Within r²SCAN, monoclinic Ca4PSbBr2 (P2/m) (on the lattice of Ca4PAsBr2) (remark: doubtful) is found to have a static relative permittivity of 12.4.
trigonal Ge2BO3Br (P321) was studied in GGA-PBEsol, where its static relative permittivity equals 20.0.
cubic MgTe (F-43m) was studied in GGA-PBEsol, where its static relative permittivity equals 7.9. Experiment gives MgTe (β, wurtzite, P63mc) a static permittivity of 6.1.
Within GGA-PBEsol, monoclinic ZnSF (C2) is found to have a static relative permittivity of 5.5.
θ-Al2O3 (C2/m) (-1% biaxial strain in the (001) plane) was studied in GGA-PBEsol, where its static relative permittivity equals 8.8. As measured, unstrained Al2O3 (phase not stated) has a static permittivity of 9.4 (ceramic, 293 K).
Within r²SCAN, Mg2Sn3O8 (C2/m) is found to have a static relative permittivity of 9.0.
rhombohedral In3Al4P7 (R3m) (+2.4% uniaxial strain along [1-100]) was studied in GGA-PBEsol, where its static relative permittivity equals 11.9.
Within r²SCAN, orthorhombic KRb3Cl4F4 (Amm2) is found to have a static relative permittivity of 7.7.